We ran DD-PBE0 on self-trapped holes (peroxide, charge state +2) in amorphous In-Zn-O (In:Zn = 1:3) (on atoms within a few Å of an O site at the top of the valence band, originally bonded to Zn at 1.91 Å, Zn at 1.93 Å, Zn at 1.97 Å, Zn at 2.18 Å, Fermi level at the conduction band minimum, against the perfect film) (remark: a learned potential made the glass; not checked against measurements, and a related check on crystals missed; one site in one model) and found that its energy required to form the defect in charge state +2 is 2.91 eV. We ran HSE06 on self-trapped holes (peroxide, charge state +2) in amorphous Ga-Zn-O (Ga:Zn = 5:1) (in a few-Å radius around an O site at the VB edge (original nearest neighbors Ga 1.88 Å, Ga 1.91 Å, Zn 1.92 Å), E$_F$ at the CB edge, perfect film as reference) (remark: a learned potential made the glass; not checked against measurements, and a related check on crystals missed; one site in one model) and found that its energy required to form the defect in charge state +2 is 5.19 eV.